With DFT (PBEsol), we obtain for tetragonal Ga2SbBi in #122 a bulk modulus of 46 GPa.
Calculations on monoclinic sodium metaborate (NaBO2) in #9 with DFT (PBEsol) yield a formation energy of -2.26 eV/atom. Experimentally, NaBO2 (R-3c) has a formation enthalpy of -977 kJ/mol (298 K).
Calculations on orthorhombic Cs2CdS2 in #72 (-0.8% biaxial strain in the (010) plane) with r2SCAN meta-GGA yield a lowest optical phonon at the zone centre (negative if imaginary) of 41.64 cm⁻¹, a mean electronic relative permittivity of 3.779 and a long-wavelength refractive index (mean over directions) of 1.944.
With HSE06 hybrid DFT, we obtain for cubic Cu2In in #227 (remark: doubtful: it includes the strain energy of another functional's geometry) a formation energy of -0.05 eV/atom. In the lab, Cu2In (η, P63/mmc) shows a formation enthalpy of -24 kJ/mol.